Compound & Space group & System & Method & Remark & Substitutional energy [eV] \\
\hline
Ca$_{3}$Ag$_{2}$Al$_{7}$ & R$\bar{3}$m & cadmium-for-silver substitution, 1 out of 8 & AM05 & doubtful: it includes the strain energy of another functional's geometry & 0.40 \\
Sr2CaWN4 & Pmn21 & Ta substituting for W, 1 in 4 & hybrid DFT (HSE06) & - & 0.70 \\
ZnInSn & F$\bar{4}$3m & lithium-for-zinc substitution, 1 out of 8 & DFT (r2SCAN) & - & -0.77 \\
Ag$_{3}$PS$_{4}$ & Pmn2$_{1}$ & antimony-for-phosphorus substitution, 1 out of 4 & hybrid DFT (HSE06) & doubtful: it includes the strain energy of another functional's geometry & 0.81 \\
YScAgCu & P4mm & Li substituting for Cu, 1 in 8 & PET-MAD-S 1.6 (machine-learned potential) & - & 0.66 \\
Pd$_{9}$CuSn$_{2}$ & P4/mmm & silver-for-palladium substitution (site 1 of 4), 1 out of 18 & DFT (r2SCAN) & - & -0.01 \\
Ba$_{4}$Ge$_{2}$O & P2$_{1}$/m & aluminum-for-germanium substitution (site 1 of 2), 1 out of 8 & PET-OMAD-S (machine-learned potential) & - & 1.09 \\
Sr2HgPBi & P-1 & As substituting for Bi, 1 in 6 & rev-vdW-DF2 & doubtful: it includes the strain energy of another functional's geometry & -0.23 \\
Sc$_{2}$Pt$_{4}$AlSi & Amm2 & silver-for-platinum substitution (next to 2 Al, 4 Pt, 4 Sc and 1 Si), 1 out of 24 & DFT (r2SCAN) & - & 1.72 \\
NaZr$_{2}$AsTe$_{2}$ & R$\bar{3}$m & hafnium-for-zirconium substitution, 1 out of 8 & DFT (r2SCAN) & - & 0.42 \\
La$_{3}$Co$_{3}$Sb & P6$_{3}$/m & germanium-for-antimony substitution, 1 out of 4 & DFT-PBEsol & - & 1.01 \\
In$_{3}$NP$_{2}$ & Cm & carbon-for-nitrogen substitution (site 2 of 2), 1 out of 6 & DFT-PBEsol & doubtful: it includes the strain energy of another functional's geometry & 2.62 \\
InGaN2 & Pm & Sc substituting for In (site 2 of 3), 1 in 6 & vdW-DF3-opt2 & - & -3.44 \\
pyrite-type PdN$_{2}$ & - & calcium-for-palladium substitution, 1 out of 8 & MACE-MPA-0 (machine-learned potential) & - & -3.29 \\
Co7Ag & P1 & Au substituting for Ag, 1 in 4 & DFT (r2SCAN) & - & -0.58 \\
Sr$_{3}$CaO$_{4}$ & Pm$\bar{3}$m & fluorine-for-oxygen substitution (next to 6 Sr), 1 out of 16 & SevenNet-0 (machine-learned potential) & - & -0.48 \\
YSeO$_{3}$F & P2$_{1}$/c & hydrogen-for-oxygen substitution (3-fold site), 1 out of 12 & hybrid DFT (HSE06) & - & 4.39 \\
SrRh$_{2}$SiGe & Cmme & antimony-for-silicon substitution, 1 out of 6 & r2SCAN+SOC & doubtful: it includes the strain energy of another functional's geometry & 0.60 \\
Cu2HgSnTe4 & I-42m & Au substituting for Sn, 1 in 4 & DFT-PBEsol & - & 0.84 \\
Pt$_{5}$Al$_{3}$ & Pbam & arsenic-for-aluminum substitution (next to 2 Al and 10 Pt), 1 out of 12 & MACE-MPA-0 (machine-learned potential) & - & 2.55 \\
Y$_{2}$Rh$_{3}$Au & R$\bar{3}$m & cadmium-for-gold substitution, 1 out of 4 & DFT-PBEsol & - & 0.77 \\
BaAuSn$_{3}$ & I4mm & indium-for-gold substitution, 1 out of 5 & rev-vdW-DF2 & doubtful: it includes the strain energy of another functional's geometry & 0.91 \\
TiCuAl5 & R3m & Zr substituting for Ti, 1 in 4 & optB88-vdW & doubtful: it includes the strain energy of another functional's geometry & 0.11 \\
RbCuO$_{2}$ & C2/c & potassium-for-rubidium substitution, 1 out of 8 & r2SCAN+D3(BJ)-ATM & - & -0.03 \\